DFT results

Within r2SCAN+rVV10, Cr2PtO8 (C2/m) (calculated at 300 K) is found to have a cubic anharmonic force as a percentage of the harmonic force at classical thermal displacements of 14, a four-phonon share of heat-carrying phonon scattering in per cent of 32 and a 100 × κ_C/(κ_P + κ_C) of 6.